Calculations on monoclinic Cu₂CdSiSe₃Te(010) [Cm, no. 8] (4.1 Å film) with HSE06 hybrid DFT yield a theoretical E_g^dir of 2.525 eV.

Calculations on a cadmium-on-gold substitution in tetragonal Au₄Cu₄Ge [I4/mmm, no. 139] (1 in 12) with HSE06 hybrid DFT yield an energy of substitution of -0.02 eV.

With PET-OMat-S+D3(BJ) (machine-learned potential), we obtain for orthorhombic Mo₂S₃Se [Pmc2₁, no. 26] a V/N of 18.0 Å³/atom.

With r2SCAN meta-GGA, we obtain for hexagonal LaCo₃Ga₂ [P6/mmm, no. 191] a density of states N(E) averaged over approximately E_F ± 0.4 eV of 0.702 states/eV per atom, a spin polarisation in the vicinity of the Fermi level of -39.76 % and a maximum local spin moment of 1.725 μ_B.

Calculations on tetragonal V₃Mo₂Rh(101) [P4/mmm, no. 123] (8.6 Å film) with HSE06 hybrid DFT (remark: doubtful: it includes the strain energy of another functional's geometry) yield a surface energy per unit area of 3.01 J m⁻².

With PET-OMat-S (machine-learned potential), we obtain for the (110) surface of ErAg2In [Fm-3m] (7.3 Å film) a surface energy per unit area of 0.91 J m⁻².

Calculations on tetragonal FrInO₂(110) [I4̄2d, no. 122] (6.7 Å film) with HISS yield a theoretical E_g^dir of 3.368 eV.

With BEEF-vdW, we obtain for tetragonal NaMg₂InSe₄(100) [I4̄2m, no. 121] (15.6 Å film) an IP of 5.69 eV.

With r2SCAN meta-GGA, we obtain for hexagonal La₃NiIn₃Ge₂(101̄0) [P6̄2m, no. 189] (12.9 Å film) a density of states N(E) averaged over approximately E_F ± 0.2 eV of 0.505 states/eV per atom.

With OFR2, we obtain for a neutral iron monovacancy in cubic WFe₄Zn [F4̄3m, no. 216] (24-atom cell) a density of states N(E) averaged over approximately E_F ± 0.4 eV of 0.785 states/eV per atom, a spin polarisation in the vicinity of the Fermi level of -4.78 %, a net magnetic moment of the simulation cell (spin only) of 25.37 μ_B and a maximum local spin moment of 2.071 μ_B.

Calculations on tetragonal Pd₄NiIn₅ [P4/mmm, no. 123] with v2-sregTM yield a density of states N(E) averaged over approximately E_F ± 0.2 eV of 0.351 states/eV per atom.

Calculations on La4BiP2Te [P2/m] with DFT (PBEsol) yield a density of states N(E) averaged over approximately E_F ± 0.4 eV of 0.350 states/eV per atom.

Calculations on tetragonal MgRh₃In₂(110) [P4/mmm, no. 123] (9.0 Å film) with HSE06 hybrid DFT (remark: doubtful: it includes the strain energy of another functional's geometry) yield a surface energy per unit area of 1.57 J m⁻².

With DFT (PBEsol), we obtain for rhombohedral Ta₇NbC₈ [R3̄m, no. 166] a ΔH_f of -0.68 eV atom⁻¹.

With PET-MAD-S 1.6+D3(BJ) (machine-learned potential), we obtain for monoclinic In₂Sb₂SeS [Pm, no. 6] a V/N of 31.4 Å³/atom.

With HSE12, we obtain for Mo substituting for Ta in Ta2RhC [R-3m] (1 in 14) a density of states N(E) averaged over approximately E_F ± 0.4 eV of 0.347 states/eV per atom.